Calculated properties

According to optB88-vdW//rev-vdW-DF2, the reaction CCCHC(CF2)O* → CCCHC(CF)O* + F* on Al/Cu-terminated θ-CuAl2(101) (remark: the same calculation in rev-vdW-DF2 missed its lab check) has an activation barrier from the adsorbed reactant of 0.47 eV.
According to rev-vdW-DF2, the surface step Pt(COD)* → Pt* + COD* on Pt(111) (cod: 1,5-cyclooctadiene) (remark: this method missed its lab check; a much lower path may exist; DFT didn't follow the whole path) has an activation barrier from the adsorbed reactant of 2.20 eV.